Computed values

formula, space group, system, method, energy to exchange two nearby atoms [eV]
Cs₄ICl₃, Cmmm, "Cl and I on each other's sites, charge: 0", r2SCAN+rVV10, -0.09
LuNiO3, P21/c, "Lu and Ni on each other's sites, charge: 0", r2SCAN+U, 2.30
Nb₃B₃C, Cmcm, "B and Nb on each other's sites, charge: 0", DFT (r2SCAN), 9.99
Nb₂Se₃, P2₁/m, "Nb and Se on each other's sites, charge: 0", DFT (r2SCAN), 6.15
BaCaGa₄O₈, Imm2, "Ba and Ca on each other's sites, charge: 0", DFT (r2SCAN), 1.25
CuHg2InS4, Pmn21, "Cu and Hg on each other's sites, charge: 0", DFT (r2SCAN), 0.18
TaMo2O8, Cm, "Mo and Ta on each other's sites, charge: 0", r2SCAN+U, 0.06
E-Mg₃Cr₂Al₁₈, -, "Al and Mg on each other's sites, charge: 0", DFT (r2SCAN), 0.70
In₇GaP₈, F4̄3m, "Ga and In on each other's sites, charge: 0", r2SCAN+rVV10, -0.26
spinel MnSc₂Se₄, -, "Mn and Sc on each other's sites, charge: 0", DFT (r2SCAN), 1.06
CrB-type HfAl, Cmcm, "Al and Hf on each other's sites, charge: 0", DFT (r2SCAN), 2.24
In₂AsSe, R3̄m, "As and In on each other's sites, charge: 0", DFT (r2SCAN), 1.84